{"compound": "ordered Ga0.75Al0.25As0.5Sb0.5", "space_group": "C2", "system": "Sn replacing Ga (SnGa) (site 2 of 2), 1 in every 12 substituted", "method": "HSE06", "calculated largest Eg near the Fermi energy [eV]": 0.912, "calculated energy of the lowest unoccupied state relative to the highest occupied state [eV]": 0.000}
{"compound": "ordered Mg0.5Hg0.5S", "space_group": "R-3m", "system": "Sb replacing S (SbS), 1 in every 14 substituted", "method": "r2SCAN", "calculated largest Eg near the Fermi energy [eV]": 0.661, "calculated energy of the lowest unoccupied state relative to the highest occupied state [eV]": 0.000}
{"compound": "HfNH", "space_group": "F-43m", "system": "As replacing N (AsN), 5% As-doped", "method": "PBEsol", "calculated largest Eg near the Fermi energy [eV]": 1.397, "calculated energy of the lowest unoccupied state relative to the highest occupied state [eV]": 1.397}
{"compound": "AgBC4N4", "space_group": "P-43m", "method": "HSE06", "calculated largest Eg near the Fermi energy [eV]": 5.990, "calculated energy of the lowest unoccupied state relative to the highest occupied state [eV]": 5.990}